First-principles data

[DFT-PBEsol] AuAgCs2I3Cl3 (Fmm2) (remark: doubtful: it includes the strain energy of another functional's geometry): enthalpy of mixing ΔH_mix from the Fmm2 end members Cs2Au2I3Cl3 and Cs2Ag2I3Cl3 = 8.791 meV atom⁻¹